DFT results

compound & space group & case & theory & result \\
\hline
Pd & Fm-3m & - & SCAN & electronic density of states near the Fermi level (within about 0.2 eV) 2.012 states/eV per atom; mean Fermi speed 3.014 10⁵ m/s \\
TiTa2NbC4 & P2/m & -0.75% biaxial strain in the (001) plane & r2SCAN & electronic density of states near the Fermi level (within about 0.2 eV) 0.320 states/eV per atom; E$_{strain}$ 2.481 meV/atom; mean biaxial stress (tension positive) -4.842 GPa \\
TiSi$_2$TaC$_4$ & P3m1, trigonal & - & PBE & electronic density of states near the Fermi level (within about 0.2 eV) 0.279 states/eV per atom \\
MgZnCu & Imma, orthorhombic & +2.4% uniaxial strain along [100] & PBE+D3(BJ) & electronic density of states near the Fermi level (within about 0.2 eV) 0.235 states/eV per atom; uniaxial stress (+ tensile, − compressive) 3.551 GPa \\